DFT results

BaCa2Bi2 (P-3m1) / DFT-HSE06 (remark: doubtful) / mean electron mass: 0.47 m_e
Cu3Mo (#25) / vdW-DF-cx (remark: doubtful: it includes the strain energy of another functional's geometry) / energy of formation: 0.3 eV/atom
B3NP2 (#156) / DFT-PBEsol / shear modulus (Hill average): 141.7 GPa / Young's modulus (Hill average): 343.3 GPa / elastic constant C11: 358.8 GPa / elastic constant C12: 143.2 GPa / elastic constant C13: 65.64 GPa
beryllium selenide (#136), uniaxial strain ∥ [001]: +2% / DFT-HSE06 / calculated smallest direct gap: 4.019 eV / energy relative to the unstrained cell: 3.000 meV/atom / uniaxial stress, positive in tension: 2.707 GPa; vs experiment: unstrained BeSe (zincblende, F-43m): smallest direct gap = 5.5 eV (direct gap at zone centre)